First-principles data

At the HSE06 level, In₃AgAu₃Sb₂ (F222) shows a calculated E_gap of 0.00 eV.